Q: What does ωB97X-D3(BJ) give for gaseous Mo(CO)5(thf)⁺ (doublet, cation of: pentacarbonyl(tetrahydrofuran)molybdenum)?
A: The largest C-Mo-O angle is 180 degrees.